Computed values

WMoIrCo2Cu3 (space group #6)
functional: vdW-DF-cx
remark: doubtful: it includes the strain energy of another functional's geometry
energy of mixing ΔE_mix (reference states: WMoIrCo5 and WMoIrCu5, both in space group Amm2): 42.22 meV per atom